Fe2TiAl (P4/mmm) was studied in DFT (r2SCAN), where its computed energy band gap equals 0.00 eV.
rhombohedral Si₂H₃IF₄ (R3m, rhombohedral) was studied in r2SCAN+D4, where its computed energy band gap equals 4.57 eV.